formula & space group & case & method & remark & result \\
\hline
an adlayer of Cp on Co/Si-terminated CoSi(100) & - & 1.17 nm² cell & rev-vdW-DF2 & - & work function at an adsorbate density of 0.9 nm⁻² 4.48 eV; adsorbate Bader charge, averaged over the adlayer, at 0.9 adsorbates/nm² -0.57 e; work function at an adsorbate density of 1.7 nm⁻² 4.34 eV; adsorbate Bader charge, averaged over the adlayer, at 1.7 adsorbates/nm² -0.61 e; work function at an adsorbate density of 2.6 nm⁻² 4.24 eV; adsorbate Bader charge, averaged over the adlayer, at 2.6 adsorbates/nm² -0.66 e \\
single Sr atom on a freestanding 1L graphene sheet with no defects & - & as-landed position, N_sheet = 72 with PBC & r²SCAN+rVV10 & - & work function Φ from the vacuum level on the atom's side 3.22 eV \\
Zn adatom on a free-standing 1H-NbS2 monolayer containing a single top-layer S vacancy & - & adsorbed state reached from the upper face, periodic substrate layer of 47 atoms & rev-vdW-DF2 & - & work function Φ from the vacuum level on the atom's side 5.84 eV \\
Br/Cu(111) with 4.6 Br atoms nm⁻² adsorbed on the originally clean surface & - & cell area 0.66 nm² & RPBE//r²SCAN+rVV10 & r2SCAN+rVV10 missed its lab check on level shifts & surface work function 4.79 eV; ΔWF vs. unmodified surface 0.13 eV \\
an adlayer of atomic P on Si-terminated Mo3Si(110) & - & 1.35 nm² cell & rev-vdW-DF2 & - & work function at an adsorbate density of 13.3 nm⁻² 4.92 eV; adsorbate Bader charge, averaged over the adlayer, at 13.3 adsorbates/nm² -0.41 e; work function at an adsorbate density of 14.8 nm⁻² 4.84 eV; adsorbate Bader charge, averaged over the adlayer, at 14.8 adsorbates/nm² -0.37 e \\
pseudomorphic Ir film on Os(0001) & - & 1 monolayer & r²SCAN+rVV10 & - & surface work function 5.56 eV; d_min(first layer–Os_sub) 2.66 angstrom; Bader charge q per atom, first atomic layer -0.17 e; layer-resolved Hirshfeld spin moment per atom of the top layer, absolute value 0.00 μ_B; d-band center of the top layer relative to the Fermi level -2.41 eV \\
NH adlayer on the Si-terminated C49-TiSi2(021) surface (a < c < b) & - & A = 1.36 nm² & rev-vdW-DF2 & the surface itself rearranges & work function at an adsorbate density of 14.7 nm⁻² 2.87 eV; adsorbate Bader charge, averaged over the adlayer, at 14.7 adsorbates/nm² -1.44 e; work function at an adsorbate density of 15.5 nm⁻² 3.42 eV; adsorbate Bader charge, averaged over the adlayer, at 15.5 adsorbates/nm² -1.43 e \\
Si* on Si-terminated CoSi2(111) & - & A = 1.12 nm² & rev-vdW-DF2 & at best metastable in rev-vdW-DF2; lies above a mixture of thinner and denser layers in rev-vdW-DF2 & work function at an adsorbate density of 17.0 nm⁻² 5.08 eV; adsorbate Bader charge, averaged over the adlayer, at 17.0 adsorbates/nm² 0.04 e; work function at an adsorbate density of 18.8 nm⁻² 4.93 eV; adsorbate Bader charge, averaged over the adlayer, at 18.8 adsorbates/nm² 0.06 e \\
Ru(0001) with O adatoms occupying 25% of the hcp hollow sites in a (2×2) array & - & full inhibitor layer of (dimethylamino)trimethylsilane (bound by SiMe3(NMe2) → SiC3H9* + C2H6N*), grafting density 1.1 molecules/nm², 1.76 nm² simulation cell & r²SCAN+rVV10 & - & work function (WF) 3.73 eV \\
Cl/Pt(110) with 1.1 Cl atoms nm⁻² adsorbed on the originally clean surface & - & cell area 0.87 nm² & RPBE//r²SCAN+rVV10 & its electronic state is in doubt; r2SCAN+rVV10 missed its lab check on level shifts; r2SCAN+rVV10's magnetism here may be an artefact & surface work function 5.25 eV; ΔWF vs. unmodified surface 0.14 eV \\
O-covered RuAl(110) at a coverage of 4.0 O atoms/nm², starting from the clean surface & - & cell area 1.00 nm² & RPBE//r²SCAN+rVV10 & r2SCAN+rVV10 missed its lab check on level shifts; r2SCAN+rVV10's magnetism here may be an artefact; this coverage is unstable against its neighbours, or a lower structure was missed & surface work function 5.00 eV; ΔWF vs. unmodified surface 0.41 eV \\
an adlayer of SiF on Si-terminated TiSi(210) (axes b < c < a) & - & 0.97 nm² cell & rev-vdW-DF2 & lies above a mixture of thinner and denser layers in rev-vdW-DF2 & work function at an adsorbate density of 4.1 nm⁻² 5.83 eV; adsorbate Bader charge, averaged over the adlayer, at 4.1 adsorbates/nm² -0.27 e \\
pseudomorphic Pt on TiN(111) with a full monolayer of O on the next N sites & - & θ = 2 ML & r²SCAN+rVV10 & an idealized termination & surface work function 5.86 eV; d_min(first layer–O_sub) 2.16 angstrom; Bader charge q per atom, first atomic layer 0.18 e; layer-resolved Hirshfeld spin moment per atom of the top layer, absolute value 0.52 μ_B; d-band center of the top layer relative to the Fermi level -2.05 eV \\
OH/Mo(110) & - & A = 1.12 nm² & rev-vdW-DF2 & - & work function at an adsorbate density of 0.9 nm⁻² 4.45 eV; adsorbate Bader charge, averaged over the adlayer, at 0.9 adsorbates/nm² -0.64 e; work function at an adsorbate density of 2.7 nm⁻² 3.71 eV; adsorbate Bader charge, averaged over the adlayer, at 2.7 adsorbates/nm² -0.65 e; work function at an adsorbate density of 5.3 nm⁻² 2.81 eV; adsorbate Bader charge, averaged over the adlayer, at 5.3 adsorbates/nm² -0.67 e \\
an adlayer of OH on Rh(211) & - & 1.07 nm² cell & rev-vdW-DF2 & - & work function at an adsorbate density of 15.9 nm⁻² 5.75 eV; adsorbate Bader charge, averaged over the adlayer, at 15.9 adsorbates/nm² -0.37 e; work function at an adsorbate density of 16.9 nm⁻² 5.52 eV; adsorbate Bader charge, averaged over the adlayer, at 16.9 adsorbates/nm² -0.37 e \\
nickel monosilicide (NiSi) & No. 62 & isolated 0.84 nm thick (001) slab, 12 atomic planes, both surfaces ending in Si 0.59 Å above the adjacent Ni plane as cut, ordered Cl overlayer adsorbed on the upper surface at a coverage of 5.9 atoms nm⁻² & RPBE on rescaled r²SCAN geometries & this method missed its lab check on elements' work functions & average work function of the top and bottom surfaces 4.77 eV \\
H-covered Ir(211) surface (atomic H adlayer) & - & A = 1.09 nm² & rev-vdW-DF2 & - & work function at an adsorbate density of 11.0 nm⁻² 5.55 eV; adsorbate Bader charge, averaged over the adlayer, at 11.0 adsorbates/nm² -0.11 e; work function at an adsorbate density of 12.8 nm⁻² 5.50 eV; adsorbate Bader charge, averaged over the adlayer, at 12.8 adsorbates/nm² -0.11 e; work function at an adsorbate density of 14.6 nm⁻² 5.39 eV; adsorbate Bader charge, averaged over the adlayer, at 14.6 adsorbates/nm² -0.11 e \\
CH3(ads) on IrAl(110), mixed Al–Ir termination & - & A = 1.02 nm² & rev-vdW-DF2 & - & work function at an adsorbate density of 6.8 nm⁻² 4.67 eV; adsorbate Bader charge, averaged over the adlayer, at 6.8 adsorbates/nm² -0.21 e; work function at an adsorbate density of 7.8 nm⁻² 4.68 eV; adsorbate Bader charge, averaged over the adlayer, at 7.8 adsorbates/nm² -0.22 e; work function at an adsorbate density of 8.8 nm⁻² 4.48 eV; adsorbate Bader charge, averaged over the adlayer, at 8.8 adsorbates/nm² -0.25 e \\
TiN(111), with a full layer of O in the places of the next N, after adsorbing 3.2 Cl per nm² & - & cell area 0.93 nm² & r²SCAN+rVV10 & a rebuilt layer, which a real surface needn't reach & surface work function 5.82 eV; ΔWF vs. unmodified surface 0.19 eV \\
Al3Sc & Pm-3m & free-standing 0.61 nm thick (100) film, 3 atomic layers, both faces Al-terminated, with 6 F atoms/nm² adsorbed in an ordered layer on the top face & PBEsol on rescaled r²SCAN geometries & this method missed its lab check on elements' work functions & average work function of the top and bottom surfaces 4.20 eV \\
AlF(ads) on RhAl(110), mixed Al–Rh termination & - & A = 1.01 nm² & rev-vdW-DF2 & the surface itself rearranges; at best metastable in rev-vdW-DF2 & work function at an adsorbate density of 13.8 nm⁻² 4.82 eV \\
adsorbed layer of N atoms on Si-terminated tetragonal WSi2(112) & - & A = 1.24 nm² & rev-vdW-DF2 & - & work function at an adsorbate density of 0.8 nm⁻² 4.65 eV; adsorbate Bader charge, averaged over the adlayer, at 0.8 adsorbates/nm² -1.97 e; work function at an adsorbate density of 2.4 nm⁻² 4.68 eV; adsorbate Bader charge, averaged over the adlayer, at 2.4 adsorbates/nm² -1.99 e \\
moly disilicide (MoSi2) & No. 139 & isolated 0.78 nm thick (001) slab, 6 atomic planes, both surfaces ending in Si 1.29 Å above the adjacent Mo plane as cut, ordered F overlayer adsorbed on the upper surface at a coverage of 9.7 atoms nm⁻² & DFT (r2SCAN) & this method missed its lab check on elements' work functions & average work function of the top and bottom surfaces 5.49 eV \\
Cl/W(110) with 3.5 Cl atoms nm⁻² adsorbed on the originally clean surface & - & cell area 0.85 nm² & r²SCAN+rVV10 & this method missed its lab check on level shifts & surface work function 4.50 eV; ΔWF vs. unmodified surface -0.43 eV \\
overlayer of NH on Si-terminated Mo5Si3(110) & - & A = 1.01 nm² & rev-vdW-DF2 & the surface itself rearranges; at best metastable in rev-vdW-DF2 & work function at an adsorbate density of 19.9 nm⁻² 3.72 eV; adsorbate Bader charge, averaged over the adlayer, at 19.9 adsorbates/nm² -1.32 e \\